First-principles data

the gas-phase reaction SiEt4 + NH3 → SiEt3(NH2) + C2H6
functional: transition-state theory on PBE0-D3(BJ)
remark: not checked against measurements; the barrier from the reactants' complex may be much higher
log10 of the rate per molecule in s⁻¹ at a co-reactant partial pressure of 100 Pa and 200 °C: -21.2
log10 of the rate per molecule in s⁻¹ at a co-reactant partial pressure of 100 Pa and 300 °C: -16.9
log10 of the rate per molecule in s⁻¹ at a co-reactant partial pressure of 100 Pa and 400 °C: -13.9

rutile TiO2 with 1 Ti replaced by Al and 1 by P in a supercell of 16 formula units, lowest-energy configuration found, zero stress, space group P1
functional: HSE06 on r2SCAN+rVV10 geometries
remark: not checked against measurements; the rutile cell can't hold a distortion that may lower it
calculated Eg: 3.54 eV

the Σ21 (4-21)[11-2] symmetric tilt grain boundary in CsCl-type NiAl
functional: PBEsol
remark: not checked against measurements; the cut leaves faces that lie above the crystal's plain ones
ideal work of separation: 3.66 J m⁻²

wurtzite AlN alloyed with Gd at 8.33% of the cation sites, (0001) monodomain film, in-plane biaxial strain +3%, a single quasi-random Al44Gd4N48 configuration
functional: LDA
remark: the same calculation in r2SCAN+rVV10 missed its lab check
effective d33 of a film clamped by its substrate, along the film normal: 10.12 pm/V

clean MgO(100), surface Mg atom (bonded to 5 O, and to Cl of the adsorbate; 0.1 Å above the adsorbate-free surface's top heavy atom) beside intact adsorbed AlMe2Cl, surface coverage 0.71 nm⁻²
functional: r2SCAN ΔSCF on r2SCAN+rVV10 geometries
remark: its lab check passed, but had no case like this; its calibration, in a metal, may not carry over
Mg 2p3/2 XPS binding energy referred to the vacuum level of the surface before adsorption and calibrated to a single measured peak: 53.78 eV

the Σ99 (771)[1-10] symmetric tilt grain boundary in fcc Rh
functional: RPBE
remark: not checked against measurements; a lower structure may exist; may depend on the cell's size
ideal work of separation: 3.30 J m⁻²

InGaZnO4 (R3m) with Nb on 11.1% of the Zn sites (1.4×10²¹ cm⁻³), crystal with Ga and Zn in separate layers, periodic array of neutral dopants, at the undoped r2SCAN lattice, no spin-orbit coupling
functional: LAK on r2SCAN geometries
remark: not checked against measurements; the Fermi level is uncertain
height of the Fermi level above the conduction band bottom: 1.296 eV

gas-phase dissociation Ir(MeCp)(C2H4)2⁻ → Ir(MeCp)(C2H4)⁻ + C2H4
functional: ωB97M-V//ωB97X-D3(BJ)
remark: not checked against measurements; the ion is at best metastable
D(0 K): 0.60 eV